According to r2SCAN meta-GGA, Hf₀.₅Zr₀.₅O₂:In,Ta (12.5 and 12.5 cat%, respectively) in the monoclinic P21/c phase (σ = 0, single SQS configuration, Hf₁₂Zr₁₂In₄Ta₄O₆₄) has an orientationally averaged static dielectric constant, clamped cell of 19.6, a smallest principal component of the clamped static dielectric tensor of 15.9, an intermediate principal static dielectric constant (strain-clamped) of 20.7 and a highest principal static k value at fixed strain of 22.2.

At the r2SCAN meta-GGA level, a Ga atom (bonded to 4 O; 3.61 Å from the defect) at an O vacancy (charge 0; the missing O was bonded to 1 Ga and 2 Zn; nearest metals Zn at 1.4 Å, Zn at 1.6 Å, Ga at 1.6 Å, Zn at 3.5 Å and Ga at 3.6 Å) in low-density a-InGaZnO₄ (ρ = 5.24 g/cm³) (remark: such values missed their lab check; a learned potential made the glass; the sign means little, as η is near 1) shows a C_Q (e²qQ/h) of ⁷¹Ga of 19.6 MHz and an electric field gradient asymmetry parameter of 0.98.

According to r2SCAN+rVV10//PBE0-D3(BJ), the gas-phase reaction Hacac → CH3C(OH)CHCO + CH3 (Hacac: acetylacetone (enol)) has an enthalpy of reaction at 298 K of 350.2 kJ/mol.

At the rev-vdW-DF2 level, AlBrI(ads) on Al₃Ta(110) with Al termination shows a net QTAIM charge on the adsorbate of -0.43 e, a ΔΦ upon adsorption (1 adsorbate per 1.4 nm²) of 0.17 eV and a highest-frequency harmonic mode of the adsorbate of 351 cm-1.

At the r2SCAN + T-matrix and Boltzmann transport level, Ni substituting for Si (Ni_Si) in 4H-SiC (4H, Si(h) site, charge state -1, 3 unpaired electrons, free-carrier scattering neglected, directionally averaged) (remark: this method missed its lab check on dopants that give free carriers; the defect's scattering is probably a little low; leaves out scattering by the defect's spin or reorientation) shows a lattice thermal conductivity at 300 K for a defect concentration of 1 × 10¹⁷ cm⁻³ of 428 W m-1 K-1, a lattice thermal conductivity at 300 K for a defect concentration of 1 × 10¹⁸ cm⁻³ of 418 W m-1 K-1, a κ_L at 300 K with 1 × 10¹⁹ defects/cm³ of 358 W m-1 K-1, a lattice thermal conductivity (LTC) with 1 × 10^20 defects/cm^3 at T = 300 K of 220 W m-1 K-1 and a lattice thermal conductivity at 300 K for a defect concentration of 1 × 10²¹ cm⁻³ of 103 W m-1 K-1.

According to a mean-field microkinetic model on RPBE//rev-vdW-DF2 (worse than guessing on published processes), thermal ALD of Mo on Mo(110) from MoO2(acac)2, then Zn(C2H5)2 (doses: 10 Pa for 2 s then 100 Pa for 10 s, with 5 s purges, acac: acetylacetonate) (remark: this model missed its lab check; the model has no sink for the precursor's carbon, so any that stays limits growth; no growth of Mo, with solid C favoured; that may be false, as this functional puts deposition too far uphill) has a net number of Mo atoms deposited per unit area per cycle at 100 °C of 0.00 atoms/nm², a net number of Mo atoms deposited per unit area per cycle at 200 °C of 0.00 atoms/nm², a net number of Mo atoms deposited per unit area per cycle at 300 °C of 0.00 atoms/nm² and a net number of Mo atoms deposited per unit area per cycle at 400 °C of 0.00 atoms/nm².

According to r2SCAN-D4//ωB97X-D3(BJ), the gas-phase dissociative ionization e⁻ + SnMe2(OMe)2 → SnMe2(OMe) + OCH3⁺ (rearranged) + 2 e⁻ (remark: not checked against measurements) has a thermodynamic threshold (T = 0 K) of 10.62 eV.

According to HSE06 hybrid DFT, Cr substituting for Si (Cr_Si) in alpha-quartz SiO₂ (charge 0, spin 1, about C2 symmetry, nucleus: Cr with 4 O at 1.74 Å, part of the defect and with the most spin) (remark: transition-metal guests' couplings missed their lab check; the orbital term is left out, and may be large) has an isotropic component of the chromium-53 hyperfine tensor of 25.8 MHz and a ⁵³Cr dipolar hyperfine coupling A_dip (A∥ = A_iso + 2A_dip) of -0.35 MHz.

According to transition-state theory on optB88-vdW//r2SCAN+rVV10, trimethoxy(phenyl)silane adsorbed on a-Si₃N₄ with 4.3 NH₂/nm² and 4.3 NH/nm² (10 Pa gas pressure, 1.16 nm² cell) (remark: not checked against measurements; one patch of a glass that a learned potential made; the reference surface relaxed to a lower form; the slab has a lower form) has a log10 θ_mol,eq (fractional, non-reactive) at 250 °C of -3.9.

At the r2SCAN-D4//PBE0-D3(BJ) level, the gas-phase reaction Mo(OMe)5 → MoH(OMe)4 + HCHO (remark: not checked against measurements; the saddle lies below the separated products) shows a one-step activation enthalpy at 298 K of 187.5 kJ/mol.

According to rev-vdW-DF2 on r2SCAN+rVV10 geometries, the reaction Ta-O + HF → Ta-F + H-O of one molecule with one Ta-O bond in Ta₂O₅ (amorphous) (one bond selected for low E_TS, r = 2.01 Å, CN(attacked Ta) = 5 O, CN(leaving O) = 3 Ta, θ(Ta–O–Ta) = 100° and 141° relative to the bond) (remark: not checked against measurements; a learned potential made the glass; the search is unsure in glasses with a metal) has an energy of the unreacted molecule adjacent to the bond vs. the isolated molecule and guest-free glass of -0.53 eV.

At the r2SCAN+rVV10//rev-vdW-DF2 level, Ta(CH₂)(a) → Ta(a) + CH₂(a) on the TaSi₂(101̄2) surface terminated by Si (remark: this method puts whole depositions too far uphill; the surface itself rearranges) shows a ΔE_r (each adsorbed species calculated separately) of 0.35 eV.

At the RPBE//rev-vdW-DF2 level, SiHF₂(ads) on NiSi₂(111) with Si termination (remark: the same calculation in rev-vdW-DF2 missed its lab check) shows a reaction energy to form it from the gases HF, SiH₄ and H₂ of -2.42 eV.

According to HSE06+D3(BJ), an O dangling bond (backed by two Hf) near the interface of amorphous HfO₂ on monolayer WS₂ (at a depth of 1.2 Å in amorphous HfO₂ from interface 1) (remark: one site in one model; shallow levels aren't counted) has a charge state of lowest formation energy for E_F from E_v to E_c of monolayer WS₂ of -1 e.

According to PBE0-D3(BJ)//ωB97X-D3(BJ), the gas-phase dissociative ionization e⁻ + AcOnBu → CH3CH2CH2CH2OCO + CH3⁺ + 2 e⁻ (parent molecule: butyl acetate) has a thermodynamic threshold (T = 0 K) of 13.92 eV.

At the ωB97M-V//ωB97X-D3(BJ) level, the gas-phase dissociative ionization e⁻ + SnF2Br2 → SnF2Br⁺ + Br + 2 e⁻ (remark: not checked against measurements) shows a thermodynamic threshold (T = 0 K) of 12.23 eV.

At the ωB97M-V//r2SCAN+rVV10 level, the reaction AlI2* + F* + SiI4(g) → AlI3* + SiFI3(g) at a top Al atom (originally bonded to 3 O and 3 F) on fluorinated α-Al2O3(0001), with 15.3 F per nm² (1.37 nm² cell) (remark: not checked against measurements) shows an energy of reaction for ligand uptake of 0.34 eV.

According to HISS, N_O in amorphous Ga-Zn oxide (Ga:Zn = 1:1) (on a threefold-coordinated O site with Ga (1.84, 1.89 Å) and Zn (1.91 Å) neighbors in the pristine host) (remark: a learned potential made the glass; not checked against measurements, and a related check on crystals missed; a single hole may be bound too weakly; one site in one model) has an E_CBM - E(+/0) of 2.11 eV, an E_CBM - E(0/-) of 1.43 eV, an E(+/0) - E_VBM of 1.98 eV and an E(0/-) - E_VBM of 2.67 eV.

At the r2SCAN on r2SCAN+rVV10 geometries level, a C atom (in C7H5CoO2; bonded to O and Co) of reacted CoCp(CO)2 (inserted into a surface Si-Si bond) on fluorine-passivated Si(100)-2×1 surface with a single F on every dimer atom (coverage 0.85 × 10¹⁴ cm⁻²) (remark: other products may be lower; less sure, as electrons probably drifted into a level that the hole pulls down) shows a final-state Bader charge of C, including the core-hole charge of 0.40 e and a core-hole-induced increase in the adsorbate's Bader electron count (overestimates CT) of 0.27.

At the r2SCAN meta-GGA level, a Ga atom (with a share of the trapped electrons; neighbours O at 1.94, 2.01 and 2.05 Å; nearest metal In at 2.68 Å; 1.8 Å from the defect) at an O vacancy holding one H (charge -1; as H on metal; the missing O was bonded to 1 In and 2 Ga; nearest metals Ga at 1.8 Å, Ga at 1.8 Å, In at 2.1 Å, Ga at 3.6 Å and Ga at 3.6 Å) in In-Ga-Zn oxide (amorphous, 2:3:1 metal atomic ratio) (remark: not checked against measurements; a learned potential made the glass; it may ionize in a larger cell; metals trap two of the electrons, and in HSE06 such forms are almost never as stable as charge +1; without the cell's charged background, about 0.2 eV higher per unit of positive charge; with the core hole its sign may differ) shows a Ga 1s binding energy shift without final-state effects, relative to the Ga average in the defect-free film of 0.10 eV and an initial-state ΔBE(Ga 1s) vs. the same atom without the defect of -0.32 eV.

According to r2SCAN with semicore states, an O atom (bonded to 4 In at 2.10 to 2.24 Å) in amorphous In-Ga-Zn oxide (In:Ga:Zn = 3:1:2) (defect-free, quenched sample 4) (remark: such values missed their lab check; a learned potential made the glass; the sign means little, as η is near 1) has a NQCC C_Q for ¹⁷O of -1.61 MHz.

According to HSE06-D3(BJ)//r2SCAN+rVV10, the etch step (*Ge)2(*SiH)GeH + HCl(g) → (*Ge)2GeHCl + *SiH2 (HCl breaking the Ge-Si dimer bond) on Si₀.₅Ge₀.₅(100)-(2×1), with one H on each dimer atom (A = 1.22 nm² per surface cell) (remark: not checked against measurements; one random arrangement of the alloy) has a ΔE_ads before reaction (negative if bound) of -0.18 eV and a ΔE_rxn (separated reactants → product) of -0.72 eV.

At the rev-vdW-DF2//r2SCAN+rVV10 level, the reaction O(surface) + 2 HCl(g) → 2 Cl(surface) + H2O(g) on originally adsorbate-free bixbyite In₂O₃(111) following oxygen-to-chlorine exchange (5.1 O removed per nm², 2 Cl added per O removed) (A = 1.78 nm² per surface cell) (remark: not checked against measurements; a rebuilt layer, which a real surface needn't reach) shows an avg. reaction energy, zero to current coverage of -1.71 eV and an incremental reaction energy, averaged from 3.4 per nm² up to this coverage of -1.01 eV.

According to RPBE on r2SCAN geometries, interstitial Ru in amorphous WSi₂ (largest-void insertion with ionic relaxation, mean of the per-site values) (remark: not checked against measurements; a learned potential made the glass) has a solution energy referenced to bulk Ru of -1.26 eV.